Pb3CdSSe3 (P4mm), -1% biaxial strain in the (001) plane | vdW-DF2 | strain energy E_s: 2.185 meV per atom | ⟨σ_∥⟩ (tension positive): -1.105 GPa
InGeSb (P63mc) | r2SCAN meta-GGA | electronic DOS in a window of about ±0.2 eV centered on the Fermi energy: 0.393 states/eV per atom
PbZnSe2 (Pmc21) | HSE06 hybrid DFT | heat of formation: -0.63 eV/atom
Cd6LaSc (P4/mmm) | HSE06 hybrid DFT (remark: doubtful: it includes the strain energy of another functional's geometry) | heat of formation: -0.27 eV/atom